Calculated properties

Compound  Space group  Case  Method  Remark  Result
Pt₂VSe₃  P2₁/m  -  r2SCAN+rVV10  -  exfoliation energy 22.7 meV/Å²; energy of exfoliation 69 meV per atom; E_exf (lower-energy stacking) 24.5 meV/Å²; N(E_F) of the monolayer 0.41 per eV per atom; work function W of the 2D sheet 5.17 eV
MgHg₄S₅  I4̄m2  missing Hg atom, Wyck. 4e, frac. coords 0 0 0.2, defect's lowest-energy growth limit  r2SCAN+rVV10 with HSE06 band edges  further charges may be stable  formation energy with the Fermi level at midgap 1.35 eV
HgCd₃Se₄  P4̄3m  Se-on-Hg antisite  r2SCAN+rVV10 with HSE06 band edges  -  unpaired electron count at charge +2 0.00; unpaired electron count at charge +1 1; unpaired electron count at charge 0 0.00
YNiSb  F4̄3m  (111)-oriented surface, top layer Sb, then Ni, from the bulk band edges  HSE06  -  ionization potential 5.11 eV
CsI₄  P2₁/c  (001)-oriented surface, top layer CsI, then I  r2SCAN+rVV10  -  γ_surf 0.16 J m-2
strontium zincate  Pnma  interstitial H atom, at the chemical potential limit most favorable to the defect  r2SCAN with HSE06 band edges  -  formation energy in the +1 charge state with the Fermi level at the valence band maximum -1.40 eV; formation energy in the -1 charge state with the Fermi level at the valence band maximum 5.28 eV
KB5O7(OH)2·H2O  P21/c  (100) surface, ending in H over O2H, from the bulk band edges  r2SCAN+rVV10  -  ionization potential 7.34 eV
Cs₂MgCl₄  Pnma  (101)-oriented surface, top layer 2 Cl, then Cs and Cl  r2SCAN+rVV10  -  Δz of surface Cl (positive away from the slab center) -0.04 Å